Simulation summary

Pb substituting for Zr in ZrNb2CN2 (P-3m1) (1 in 4) was studied in HSE03+SOC, where its density of states within about 0.4 eV of the Fermi level equals 0.298 states/eV per atom. Within DFT (LDA), neutral Ba_Sr in ordered Ba0.5Sr0.25Ca0.25 (P4mm, tetragonal) (32-atom supercell) is found to have a density of states within about 0.4 eV of the Fermi level of 1.135 states/eV per atom.